Task: estimate the DFT (LDA) result for a neutral S vacancy (site 4 of 8) in Cd3Hg4ZnS8 (Pm) (32-atom cell, from the pure elements) (remark: doubtful: it includes the strain energy of another functional's geometry).
Answer: E_form 2.86 eV

Q: What does DFT-HSE06 give for a neutral missing Ge atom in Rh2Ga2Ge (P-3m1, no. 164) (30-atom cell)?
A: The DOS within ~0.4 eV of EF is 0.422 states/eV per atom.

Task: estimate the DFT-r2SCAN result for a neutral missing Hg atom (next to 4 Se) in ordered Cd0.5Hg0.5S0.25Se0.75 (Pm, no. 6) (32-atom cell).
Answer: mean radial displacement of the defect's first coordination shell (positive outward) -0.250 angstrom and greatest distance moved by any host atom 0.274 angstrom

Task: estimate the DFT-r2SCAN result for a (001) film of CsAuTe (about 14 Å thick, with K for the outermost Cs).
Answer: VBM depth below vacuum 4.11 eV

Q: What does DFT-r2SCAN give for a neutral As vacancy (next to 3 Al and 1 In) in InGaAlAs3 (P3m1) (24-atom cell)?
A: The mean radial displacement of the defect's first coordination shell (positive outward) is -0.163 angstrom and the greatest distance moved by any host atom is 0.875 angstrom.

Q: What does DFT-PBEsol give for As substituting for Si in a sheet of SiP (1 in 32)?
A: The workfunction is 4.57 eV.

Q: What does HSE12s give for the (010) surface of Ga3Al2As4Sb (Cm) (8.2 Å film)?
A: The calculated smallest valence-to-conduction band gap at the same k-point is 1.815 eV.

Q: What does PET-MAD-S 1.6 (machine-learned potential) give for ordered BaMgAuSi1.5Ge0.5 (C2, no. 5)?
A: The V/N is 22.3 Å³ per atom.